Calculated properties

SevenNet-0 (machine-learned potential) predicts that MgCd3B8 (P6/mmm) has a second-order elastic constant C11 of 341.9 GPa, a second-order elastic constant C12 of 155.8 GPa, a second-order elastic constant C13 of 84.71 GPa, a second-order elastic constant C33 of 184.0 GPa, a second-order elastic constant C44 of -0.68 GPa and a maximum zone-centre vibrational frequency of the computational cell of 799.2 cm-1.

DFT-r2SCAN gives CsLi5Bi2 (P3m1) a second-order elastic constant C11 of 46.97 GPa, a second-order elastic constant C12 of 10.83 GPa, a second-order elastic constant C13 of 1.90 GPa, a second-order elastic constant C33 of 29.20 GPa, a second-order elastic constant C44 of -0.17 GPa and a maximum zone-centre vibrational frequency of the computational cell of 430.4 cm-1.

PET-OMat-S (machine-learned potential) gives Mn4Pd5Ag (P4/mmm) (remark: not the ground state) a second-order elastic constant C11 of 123.9 GPa, a second-order elastic constant C12 of 133.7 GPa, a second-order elastic constant C13 of 113.7 GPa, a second-order elastic constant C33 of 139.0 GPa and a second-order elastic constant C44 of 74.55 GPa.

PET-OMat-S (machine-learned potential) predicts that Zr2CrTi3 (P6_3/mmc) has a second-order elastic constant C11 of 138.9 GPa, a second-order elastic constant C12 of 72.01 GPa, a second-order elastic constant C13 of 94.87 GPa, a second-order elastic constant C33 of 136.4 GPa, a second-order elastic constant C44 of -12.40 GPa and a maximum zone-centre vibrational frequency of the computational cell of 270.9 cm-1.

DFT-r2SCAN predicts that TlGeVCl6 (P312) has a second-order elastic constant C11 of 33.68 GPa, a second-order elastic constant C12 of 29.94 GPa, a second-order elastic constant C13 of 14.03 GPa and a second-order elastic constant C33 of 19.75 GPa.

DFT-PBEsol gives zeta-Ti4N3 (remark: doubtful: the cell is unstable against strain in DFT) a second-order elastic constant C11 of 475.1 GPa, a second-order elastic constant C12 of 124.1 GPa, a second-order elastic constant C13 of 125.5 GPa, a second-order elastic constant C33 of 451.6 GPa and a second-order elastic constant C44 of -145.8 GPa.

DFT-HSE06 gives Cs2LiAlH6 (Fm-3m) a second-order elastic constant C11 of 19.71 GPa, a second-order elastic constant C12 of 29.16 GPa and a second-order elastic constant C44 of 29.37 GPa.

DFT-HSE06 gives Hf7Ta (Im-3m) (remark: doubtful: the cell is unstable against strain in DFT) a second-order elastic constant C11 of 53.89 GPa, a second-order elastic constant C12 of 131.8 GPa and a second-order elastic constant C44 of 50.34 GPa.

SevenNet-0 (machine-learned potential) predicts that Sr3HfRu2O9 (P-3m1) has a second-order elastic constant C11 of 217.0 GPa, a second-order elastic constant C12 of 142.4 GPa, a second-order elastic constant C13 of 115.5 GPa, a second-order elastic constant C33 of 215.8 GPa, a second-order elastic constant C44 of 8.01 GPa and a maximum zone-centre vibrational frequency of the computational cell of 789.2 cm-1.

PET-OMAD-S (machine-learned potential) gives AgZnGa (I4mm) a second-order elastic constant C11 of 73.81 GPa, a second-order elastic constant C12 of 85.33 GPa, a second-order elastic constant C13 of 72.84 GPa, a second-order elastic constant C33 of 166.5 GPa and a second-order elastic constant C44 of 34.99 GPa.

SevenNet-0 (machine-learned potential) predicts that Nb2Au3 (I4/mmm) has a second-order elastic constant C11 of 153.9 GPa, a second-order elastic constant C12 of 179.1 GPa, a second-order elastic constant C13 of 177.9 GPa, a second-order elastic constant C33 of 217.1 GPa and a second-order elastic constant C44 of 48.45 GPa.

Experiment gives RbMnBr3 (P63/mmc) an ordered moment of 3.6 μB (CsNiCl3 type, for Mn, extrapolated to 0 K, neutron diffraction). DFT-HSE06 gives rubidium manganese bromide (P6_3/mmc) (remark: not the ground state) a second-order elastic constant C11 of 23.65 GPa, a second-order elastic constant C12 of 8.60 GPa, a second-order elastic constant C13 of 4.59 GPa, a second-order elastic constant C33 of 37.26 GPa, a second-order elastic constant C44 of -2.55 GPa and a maximum site-projected spin moment of 4.652 Bohr magnetons.